When PbGeSi16C2 (Cm) is calculated with WC (remark: doubtful: it includes the strain energy of another functional's geometry), the energy of mixing from GeSi8C and PbSi8C in the R3m structure is 0.882 meV/atom.